Computed values

HSE06 gives a neutral O interstitial in CrAu12In3 (space group P4/mmm) (32-atom cell) a total magnetization of the cell of 8.295 μB and a maximum spin magnetic moment on a single atom of 4.071 μB.
HSE06 gives a neutral rhodium vacancy (V_Rh) in Rh3Co (space group P6_3/mmc, #194) (24-atom supercell) (remark: doubtful: the run may have ended in a false, metastable or unconverged electronic or spin state) a total magnetization of the cell of 24.68 μB.
optB88-vdW gives manganese on the tin site (Mn_Sn) in Sr2SnO4 (strontium orthostannate) (space group Cmce, #64) (substitution level 1/4) a total magnetization of the cell of 3 μB and a maximum spin magnetic moment on a single atom of 2.591 μB.
r2SCAN predicts that Ti substituting for Sc in ScInF4 (space group P-1) (1 in 6) has a total magnetization of the cell of 1 μB and a maximum spin magnetic moment on a single atom of 0.760 μB.
LDA gives arsenic on the selenium site (As_Se) (site 3 of 3) in Ge2SSe3 (space group Cm, #8) (16.7% As substitution) a total magnetization of the cell of 1 μB and a maximum spin magnetic moment on a single atom of 0.281 μB.
AM05 predicts that phosphorus on the sulfur site (P_S) in K2MoO3S (space group P-1, #2) (substitution level 1/4) has a total magnetization of the cell of 1 μB and a maximum spin magnetic moment on a single atom of 0.649 μB.
PBEsol gives a neutral mercury vacancy (V_Hg) (site 2 of 3) in Cd2Hg3ZnSe6 (space group P3m1, #156) (36-atom supercell) (remark: doubtful: the moment doesn't fit the electron count, so bands are partly filled on this k-mesh) a total magnetization of the cell of 0.555 μB and a maximum spin magnetic moment on a single atom of 0.069 μB.
HSE12 gives a neutral barium vacancy (V_Ba) in Ba2ScTiO6 (space group Fm-3m, #225) (30-atom supercell) a total magnetization of the cell of 5 μB and a maximum spin magnetic moment on a single atom of 0.587 μB.
RS-DDH predicts that a neutral Sb vacancy in K2LiSb (space group Cmcm) (32-atom cell) has a total magnetization of the cell of 1 μB and a maximum spin magnetic moment on a single atom of 0.024 μB.
WC gives Ir substituting for Cu in 2H-YCuO2 (space group P63/mmc) (25% Ir) (remark: doubtful: the moment doesn't fit the electron count, so bands are partly filled on this k-mesh) a total magnetization of the cell of 1.156 μB and a maximum spin magnetic moment on a single atom of 0.933 μB.
LAK gives iridium on the silicon site (Ir_Si) (site 5 of 5) in SiC (silicon carbide) (space group P3m1, #156) (substitution level 1/20) (remark: doubtful: the moment doesn't fit the electron count, so bands are partly filled on this k-mesh) a total magnetization of the cell of 0.877 μB and a maximum spin magnetic moment on a single atom of 0.416 μB.
sX-LDA gives copper on the iron site (Cu_Fe) in FeIn2Se4 (iron indium selenide) (space group I-4, #82) (substitution level 1/5) a total magnetization of the cell of 17 μB and a maximum spin magnetic moment on a single atom of 3.951 μB.